Calculated properties

rhombohedral TaBiBa2O6, Rb substituting for Ba (Rb_Ba), 1/6 substitution by vdW-DF2 (remark: doubtful: the moment doesn't fit the electron count, so bands are partly filled on this k-mesh) -> net spin magnetic moment per cell 0.750 μ_B, highest spin magnetic moment among all atomic sites 0.116 μ_B
In7GaPAs7 [P1], neutral In vacancy (site 3 of 7), 32-atom cell by r²SCAN+rVV10 (remark: doubtful) -> net spin magnetic moment per cell 0.905 μ_B
AgSe2NbO7 [Cmcm], Sb substituting for Se (Sb_Se), 1/8 substitution by r²SCAN+rVV10 -> net spin magnetic moment per cell 1 μ_B, highest spin magnetic moment among all atomic sites 0.249 μ_B
ScO2 [C2/m], Zr substituting for Sc, 1 in 8 by GGA-PBEsol -> net spin magnetic moment per cell 1 μ_B, highest spin magnetic moment among all atomic sites 0.211 μ_B
BaLi2GeO4 [I-42m], Ga substituting for Ge (Ga_Ge), doped with 25% gallium by rVV10 -> net spin magnetic moment per cell 0.999 μ_B, highest spin magnetic moment among all atomic sites 0.150 μ_B
MgCdZn3O5 [Cm], neutral Zn vacancy (site 2 of 3), 30-atom cell by AM05 -> net spin magnetic moment per cell 2 μ_B, highest spin magnetic moment among all atomic sites 0.296 μ_B
Be3Sr3LiB3O9F4 [R3m], S substituting for F (S_F) (3-fold site), 1/8 substitution by r²SCAN -> net spin magnetic moment per cell 1 μ_B, highest spin magnetic moment among all atomic sites 0.413 μ_B
VTi2O6 [P42/mnm], neutral H at an interstitial site (H_i), supercell of 36 atoms by DFT-LDA -> net spin magnetic moment per cell 5 μ_B, highest spin magnetic moment among all atomic sites 1.106 μ_B
Ta2NiO6 [P42/mnm], Co substituting for Ni (Co_Ni), 1/4 substitution by BEEF-vdW (remark: doubtful: the moment doesn't fit the electron count, so bands are partly filled on this k-mesh) -> net spin magnetic moment per cell 7.16 μ_B, highest spin magnetic moment among all atomic sites 1.576 μ_B
RuU2C2 [I4/mmm], B substituting for C (B_C), 1/10 substitution by GGA-PBEsol (remark: doubtful) -> net spin magnetic moment per cell 0.000 μ_B
Zn2GeO4 [I41/amd], B substituting for Ge, 1 in 4 by r²SCAN (remark: doubtful) -> net spin magnetic moment per cell 1 μ_B
theta-Al2O3, Re substituting for Al (Re_Al) (4-fold site), 1/12 substitution by r²SCAN -> net spin magnetic moment per cell 2 μ_B